A surface W atom (bonded to 10 W, and to C of the adsorbate; 0.1 Å above the adsorbate-free surface's top heavy atom) beside intact adsorbed MeCHO on bare W(110) (coverage 0.88 per nm²) was studied in PBEsol ΔSCF on r2SCAN+rVV10 geometries (remark: its lab check passed, but had no case like this), where its core-level W 4f7/2 binding energy (from the Fermi level, calibrated to one measured line) equals 31.28 eV and its core-level W 4f7/2 binding-energy shift (relative to the substrate's own line) equals -0.11 eV.

the gas-phase dissociative electron attachment e⁻ + W(NH2)3 → W(NH2)2⁻ + NH2 was studied in B2GP-PLYP-D3(BJ)//ωB97X-D3(BJ) (remark: not checked against measurements), where its thermochemical threshold energy at 0 K equals 3.46 eV.

Within HSE06 on r2SCAN geometries, an In atom (bonded to 6 O; 3.45 Å from the defect) at interstitial H (charge -1; as H on metal; nearest metals In at 1.8 Å, In at 2.1 Å, Zn at 2.5 Å, Ga at 2.5 Å and Zn at 3.2 Å) in In-Ga-Zn oxide (amorphous, 4:2:3 metal atomic ratio) (remark: such values missed their lab check, which had only other elements; a learned potential made the glass; usually not the lowest form at this charge; the sign means little, as η is near 1) is found to have a quadrupole coupling C_Q of ¹¹⁵In of -204 MHz.

Cr replacing Al in α-Al2O3 (net spin moment: 4 μB for charge -1, 5 μB for charge -2) was studied in DD-r2SCAN + one-dimensional multiphonon theory with HSE06 coupling (remark: other routes probably dominate; such values missed their lab check badly, and real capture can be far faster), where its direct multiphonon capture cross-section at 300 K (electron capture at charge -1) equals 5.4e-20 cm².

Within optB88-vdW//rev-vdW-DF2, adsorbed cyclic C(CHCH3)CHCHCHCH on the NiSi(111) surface exposing both Ni and Si (remark: the same calculation in rev-vdW-DF2 missed its lab check) is found to have an adsorption energy (negative if bound) of -2.36 eV and a formation energy (against CH4(g) and H2(g)) of 5.86 eV.

an m-phase (P21/c) HfO2(001) capacitor with Mo(110) top and bottom electrodes shorted together (8 cation planes thick, clamped to the polar phase's lattice, twofold axis a along the polar phase's long axis, bcc Mo strained to fit the film, abrupt single-domain model) was studied in r2SCAN+rVV10 (remark: not checked against measurements), where its lower principal strain of the electrode to fit the film (positive if tensile) equals 0.3 % and its higher principal strain of the electrode to fit the film (positive if tensile) equals 2.1 %.

Within r2SCAN + T-matrix and Boltzmann transport, Sb on Ga's site in beta-Ga2O3 [C2/m] (octahedral Ga site, charge +2, no free-carrier scattering, averaged over directions) (remark: this method missed its lab check on dopants that give free carriers; the defect's scattering is probably a little low) is found to have a threshold defect concentration (lowering the lattice thermal conductivity at 300 K by 10%) of 1.1e+20 cm⁻³.

Within HISS, Hg replacing Si in zinc-blende Si0.5Ge0.5 (chemically ordered alloy, total spin moment of 1 μ_B in the -1 charge state and 0 μ_B in the -2 charge state) (remark: from an extrapolated curve; such barriers missed their lab check, and real ones can be far lower) is found to have a classical capture barrier from the configuration-coordinate curves (hole capture at charge -2) of 0.99 eV.

Within rev-vdW-DF2, O2 on TiN(111) covered by a full layer of O at the positions the next N atoms would take (molecularly adsorbed at 1.08 per nm²) (remark: not checked against measurements; an idealized termination; at best metastable, as a reacted form is lower in r2SCAN+rVV10; a bond of the surface opens) is found to have an adsorption energy (negative if bound) of -2.08 eV.

a C dangling bond (backed by three Si) near the interface of Al2O3 on 4H-SiC(0001) (0.9 Å into the 4H-SiC from interface 2, the C face, (000-1), of 4H-SiC against Al2O3, total charge 0, reaction: C• + H2 → C-H + H) was studied in r2SCAN (remark: one path at one site in one model; the released atom ends up bonded, not free; the products have a lower arrangement; the same calculation in HSE06 missed its lab check), where its reverse barrier equals 0.29 eV.

An N atom (in C7H12HfNO; bonded to 2 C and Hf, and to Hf of the surface) of the adsorbed product of the step O-Hf(C5H5)(NMe2)2* + H2O → O-Hf(C5H5)(NMe2)(OH)* + HNMe2 (earlier: HfCp(NMe2)3 binds at O-H and loses NMe2 as HNMe2) on hydroxylated (-111) surface of monoclinic HfO2 with 2.3 terminal and 2.3 bridging OH groups per nm² (surface coverage 0.76 nm⁻²) was studied in HSE06 ΔSCF on r2SCAN+rVV10 geometries (remark: not checked against measurements; the product may have lower forms), where its core-level N 1s binding-energy shift (relative to N bonded to 2 C and Hf in gaseous HfCp(NMe2)3) equals 0.22 eV.

NH3 adsorbed at the bare (010) face of α-MoO3 (molecularly adsorbed at 0.77 per nm²) was studied in RPBE-D3//r2SCAN+rVV10, where its adsorption energy (negative if bound) equals -0.28 eV.

Within rev-vdW-DF2, Al(N(CH3)2)2(EtCp) adsorbed on Al/Ir-terminated IrAl(110) is found to have a shortest bond from adsorbate Al to surface Ir of 2.49 Å, a shortest bond from adsorbate Al to surface Al of 2.65 Å, a shortest bond from adsorbate C to surface Ir of 2.18 Å, a shortest bond from adsorbate C to surface Al of 2.27 Å, a shortest bond from adsorbate N to surface Ir of 2.27 Å and a longest C-C bond length within the adsorbate of 1.53 Å.

A missing Sn atom in rutile O2Sn [P4_2/mnm] (charge -3, spin 1/2, about C1 symmetry, nucleus: Sn with 6 O at 1.93 to 2.12 Å, 2.1 Å from the atom with the most spin) was studied in HSE06, where its net spin on the atom (in its Voronoi cell) equals -0.005 electrons, its net s spin on the atom (in its PAW sphere) equals -0.004 electrons, its net p spin on the atom (in its PAW sphere) equals -0.007 electrons, its net d spin on the atom (in its PAW sphere) equals -0.001 electrons and its net f spin on the atom (in its PAW sphere) equals 0.002 electrons.

Within HSE06 ΔSCF on r2SCAN geometries, a Ga atom (with a share of the trapped electrons; neighbours O at 1.90, 1.95 and 1.95 Å; nearest metal Ga at 2.50 Å; 1.09 Å from the defect) at an O vacancy holding one H (charge -1; as H on metal; the missing O was bonded to 2 Ga and 2 Zn; nearest metals Ga at 1.1 Å, Ga at 1.7 Å, Zn at 2.5 Å, Ga at 3.2 Å and Zn at 3.4 Å) in amorphous Ga-Zn oxide (Ga:Zn = 2:1) (remark: not checked against measurements; a learned potential made the glass; metals trap two of the electrons, and in HSE06 such forms are almost never as stable as charge +1; includes a lasting rearrangement of the glass; without the cell's charged background, about 0.2 eV higher per unit of positive charge) is found to have a core-level Ga 2p binding-energy shift (relative to its element's mean in the defect-free film) of -0.39 eV.

Within HSE06-D3//r2SCAN+rVV10, SiCl4 adsorbed on monolayer MoSe2 (freestanding) (molecularly adsorbed at 0.66 per nm²) (remark: not checked against measurements) is found to have an adsorption energy (negative if bound) of -0.64 eV.

SiCl2CH3/PtSi(011), Si-terminated, axes b < a < c was studied in r2SCAN+rVV10//rev-vdW-DF2 (remark: the same calculation in rev-vdW-DF2 missed its lab check), where its formation energy (against CH4(g), SiH4(g), HCl(g) and H2(g)) equals -2.84 eV.

Within r2SCAN + defect scattering theory, a N interstitial in Al2Pt [Fm-3m] (remark: not checked against measurements) is found to have a residual resistivity in the dilute limit of 13.6 μΩ cm per at.%.

Within r2SCAN-D4//ωB97X-D3(BJ), gas-phase dissociative attachment (e + TaCl(NH2) → NH2 + TaCl⁻) (remark: not checked against measurements; a ground state's spin is unsure) is found to have a thermochemical threshold energy at 0 K of 3.53 eV.

A gain peak (mostly the O-H stretch of weakly hydrogen-bonded OH bonded to Si; the 4th highest in wavenumber of 4 such) in the infrared difference spectrum (after less before, reacting groups only, field normal to the surface, 20 cm-1 line width) of the step O-H* + MoOCl4 → O-MoOCl3* + HCl on α-cristobalite SiO2(101) with a single-silanol density of 4.9 nm⁻² (slab model with a cell area of 1.6 nm²) was studied in r2SCAN+rVV10 (remark: such values missed their lab check in r2SCAN+rVV10; the product may have lower forms), where its harmonic wavenumber equals 3672 cm-1.

Within LAK on r2SCAN geometries, crystalline silicon (Fd-3m) with 2.3×10²⁰ cm⁻³ of arsenic impurities occupying 0.463% of the lattice sites (periodic neutral impurities, r2SCAN lattice of the undoped host, spin-orbit coupling neglected) (remark: not checked against measurements) is found to have a number of free electrons per dopant of 1.

Within PBEsol, perovskite SrTiO3 with 1 Ba for Sr in 4 formula units ((001) film clamped to the lattice of LaNiO3, space group Cmm2) (remark: not checked against measurements; for one orientation of the dopants) is found to have a theoretical band gap of 2.10 eV.

An O atom (neighbours Ga at 1.87 Å (which has 4 O), Zn at 1.99 Å (4 O), Zn at 2.07 Å (4 O), Zn at 2.15 Å (6 O)) in amorphous InGaZnO4 (cooled at 270 K/ps) (defect-free, quenched sample 4, 1 eV broadening, energy scale calibrated to ZnO's measured peak) was studied in LAK with a full core hole on r2SCAN geometries (remark: not checked against measurements; a learned potential made the glass), where its peak cross-section of the O K-edge absorption (1st of 2 peaks) equals 1.12 Mb and its peak cross-section of the O K-edge absorption (2nd of 2 peaks) equals 1.20 Mb.

Within HSE06, O at an interstitial site in amorphous In-Ga-Zn oxide (In:Ga:Zn = 1:2:1 at. ratio) (at a site where it rests at charge 0 as a peroxide ion, with O bonded to In at 2.11 Å, Zn at 2.11 Å, and O bonded to Ga at 1.85 Å, In at 2.32 Å, Fermi level at the conduction band minimum, against ½O2) (remark: a learned potential made the glass; not checked against measurements, and a related check on crystals missed; a single hole may be bound too weakly; one site in one model) is found to have a formation energy (charge -1) of 0.21 eV.

An O atom (bonded to 1 Ga and 2 Zn at 1.80 to 1.97 Å) in In-Ga-Zn oxide (amorphous, 1:1:2 metal atomic ratio) (defect-free, melt-quenched sample 1) was studied in HSE06 on r2SCAN geometries (remark: such values missed their lab check; a learned potential made the glass), where its quadrupole coupling C_Q of ¹⁷O equals 3.41 MHz.

the gas-phase dissociation V(NMe2)3 → V(NMe2)2 + NMe2 was studied in PBE0-D3(BJ)//ωB97X-D3(BJ) (remark: not checked against measurements), where its bond dissociation energy at 0 K equals 2.97 eV.

Within rev-vdW-DF2, the Mo(C6H6)2/Mo(321) adsorption system (remark: this method missed its lab check) is found to have an adsorption energy (negative if bound) of -4.84 eV and a formation energy (against Mo(s), CH4(g) and H2(g)) of 9.38 eV.

the aqueous cleavage of the Hf-O bond of Hf(OH)3-OAl(OH)2(H2O) (a cluster model of doped or mixed HfO2) by HCl (extra explicit H2O: 3, etchant: 1 mol/L, preassociated, pathway: metal binds incoming ligand first) was studied in r2SCAN-D4/SMD//B3LYP-D4 (remark: this method missed its lab check; the change with temperature is unreliable; the metal has fewer neighbors than in many solids, so may react far more easily than its film; the metal may hold too few waters; ωB97M-V's barriers on metals are below measured ones; forms with a further bridge, which can be much lower, were left out), where its log10 of the Eyring rate per bond in s⁻¹ (80 °C, 1 mol/L of preassociated etchant) equals 4.6.

Within ωB97X-D3(BJ), the gas-phase abstraction Ir(EtCp)(chd) + CH3 → Ir(cyclo[CH2CHCHCHCHCH])(EtCp) + CH4 (chd: 1,3-cyclohexadiene) is found to have a Hirshfeld charge on the Ir in the first product of 0.15 e, a C-H distance (new bond in the second product) of 1.10 Å, a C-H Mayer bond order (new bond in the second product) of 1.00 and a Hirshfeld charge on the C in the second product of -0.17 e.

iPrOH adsorbed on 4H-SiC(0001), with one H on each top Si atom (coverage 1.02 per nm², intact) was studied in r2SCAN+rVV10, where its shortest nonbonded distance from adsorbate H to surface H equals 2.29 Å.

Within PBEsol, W replacing Al in AlRu [Pm-3m] (remark: not checked against measurements) is found to have a formation energy relative to that of W's most stable site (extreme Ru-rich limit, where a native defect costs no energy) of 0.00 eV, a formation energy relative to that of W's most stable site (extreme Al-rich limit, where a native defect costs no energy) of 0.00 eV and a formation energy relative to that of W's most stable site (chemical potentials midway between their two extremes) of 0.00 eV.

Within r2SCAN-D4/SMD//B3LYP-D4 with no outer waters, the aqueous conversion of [Cd(C6H5N3)(H2O)5]²⁺ (octahedral, singlet, ligand bound by 1 ring N, protonated at ring N) to [Cd(C6H5N3)(H2O)6]²⁺ (pentagonal bipyramidal, singlet, ligand bound by 1 ring N, protonated at ring N) (balanced by liquid water; ligand, in any protonation state: benzotriazole) (remark: not checked against measurements) is found to have a standard Gibbs energy change at 25 °C of 12.2 kJ/mol.